Calculated properties

With r2SCAN, we obtain for Sn2C (Fm-3m) a ΔE_f of 1.50 eV per atom.
Calculations on Ti2CoMg (F-43m) with HSE06 (remark: doubtful) yield a magnetic moment per atom of 0.30 μB per atom.